Simulation summary

trigonal In5AlP4As2 (P3m1, #156) by GW (G0W0@HSE06) -> calculated band gap 1.41 eV
orthorhombic LaLuInF7 (Amm2, #38) by r²SCAN+rVV10 -> effective mass of electrons 1.04 m_e
monoclinic CsKAuP (P21/m, #11) by DFT (LDA) -> calculated lowest direct bandgap 0.740 eV
trigonal KLiBeTe2 (P3m1, #156) by LDA+U -> mean atomic volume 25.1 Å³ per atom